When K₃USe₄ (space group P2/c) is calculated with r2SCAN+rVV10, the density-of-states mass of conduction electrons is 18 mₑ, the effective conduction band density of states (300 K) is 1.9e+21 per cm³, the E(next same-spin CB) − E(lowest CB) is 0.00 eV, the valence-band density-of-states effective mass is 25 mₑ, the valence-band effective DOS at 300 K is 3.1e+21 per cm³ and the VB1–VB2 splitting in the spin channel of the VBM is 0.00 eV. When C12H12O3 (space group P-1) is calculated with r2SCAN+rVV10, the density-of-states mass of conduction electrons is 4.1 mₑ, the effective conduction band density of states (300 K) is 2.1e+20 per cm³, the E_CB2 − E_CB1 is 0.25 eV, the effective hole mass is 5.6 mₑ, the valence-band density-of-states effective mass is 4.8 mₑ and the valence-band effective DOS at 300 K is 2.6e+20 per cm³. We ran r2SCAN+rVV10 on Cs₂GeSe₄ (space group C2/m) and found that its density-of-states mass of conduction electrons is 2.4 mₑ, its effective conduction band density of states (300 K) is 9.1e+19 per cm³, its E_CB2 − E_CB1 is 0.10 eV, its effective hole mass is 0.92 mₑ, its valence-band density-of-states effective mass is 1.8 mₑ and its valence-band effective DOS at 300 K is 6e+19 per cm³. We ran r²SCAN on BaSF₆ (space group C2) and found that its density-of-states mass of conduction electrons is 2.8 mₑ, its effective conduction band density of states (300 K) is 1.2e+20 per cm³, its E_CB2 − E_CB1 is 1.57 eV, its effective hole mass is 5.5 mₑ, its valence-band density-of-states effective mass is 7.5 mₑ and its valence-band effective DOS at 300 K is 5.1e+20 per cm³. When BiIn₃Se₆ (space group P2₁/m) is calculated with r2SCAN+rVV10, the density-of-states mass of conduction electrons is 0.55 mₑ, the effective conduction band density of states (300 K) is 1e+19 per cm³, the E_CB2 − E_CB1 is 0.30 eV, the effective hole mass is 1.6 mₑ, the valence-band density-of-states effective mass is 2.3 mₑ and the valence-band effective DOS at 300 K is 8.9e+19 per cm³. When Sr2CoScO5 (space group P21) is calculated with r2SCAN+U, the density-of-states mass of conduction electrons is 22 mₑ, the effective conduction band density of states (300 K) is 2.5e+21 per cm³, the E(next same-spin CB) − E(lowest CB) is 0.00 eV, the effective hole mass is 10 mₑ, the valence-band density-of-states effective mass is 16 mₑ and the valence-band effective DOS at 300 K is 1.5e+21 per cm³. When alpha-Y₂NCl₃ is calculated with r²SCAN, the density-of-states mass of conduction electrons is 1.3 mₑ, the effective conduction band density of states (300 K) is 3.9e+19 per cm³, the E_CB2 − E_CB1 is 0.13 eV, the effective hole mass is 3.0 mₑ, the valence-band density-of-states effective mass is 6.7 mₑ and the valence-band effective DOS at 300 K is 4.4e+20 per cm³. We ran r2SCAN+U on KUTiO5 (space group C2/c) and found that its density-of-states mass of conduction electrons is 4.1 mₑ, its effective conduction band density of states (300 K) is 2.1e+20 per cm³, its E(next same-spin CB) − E(lowest CB) is 0.03 eV, its valence-band density-of-states effective mass is 38 mₑ, its valence-band effective DOS at 300 K is 6e+21 per cm³ and its VB1–VB2 splitting in the spin channel of the VBM is 1.19 eV. We ran r2SCAN+U+rVV10 on VBr3 (space group C2/c) and found that its density-of-states mass of conduction electrons is 23 mₑ, its effective conduction band density of states (300 K) is 2.8e+21 per cm³, its E(next same-spin CB) − E(lowest CB) is 0.00 eV, its effective hole mass is 5.3 mₑ, its valence-band density-of-states effective mass is 7.5 mₑ and its valence-band effective DOS at 300 K is 5.1e+20 per cm³. When SrCaPo2 (space group R-3m) is calculated with r2SCAN+rVV10, the density-of-states mass of conduction electrons is 0.93 mₑ, the effective conduction band density of states (300 K) is 2.2e+19 per cm³, the E_CB2 − E_CB1 is 1.69 eV, the effective hole mass is 0.57 mₑ, the valence-band density-of-states effective mass is 0.83 mₑ and the valence-band effective DOS at 300 K is 1.9e+19 per cm³. We ran r²SCAN on Al₇BN₈ (space group Cm) and found that its density-of-states mass of conduction electrons is 0.47 mₑ, its effective conduction band density of states (300 K) is 8.1e+18 per cm³, its E_CB2 − E_CB1 is 1.10 eV, its effective hole mass is 1.3 mₑ, its valence-band density-of-states effective mass is 2.0 mₑ and its valence-band effective DOS at 300 K is 7.2e+19 per cm³. When Cs₃PaTe₈ (space group I-42m) is calculated with r2SCAN+rVV10, the density-of-states mass of conduction electrons is 14 mₑ, the effective conduction band density of states (300 K) is 1.3e+21 per cm³, the E_CB2 − E_CB1 is 0.00 eV, the effective hole mass is 1.1 mₑ, the valence-band density-of-states effective mass is 1.6 mₑ and the valence-band effective DOS at 300 K is 5.1e+19 per cm³.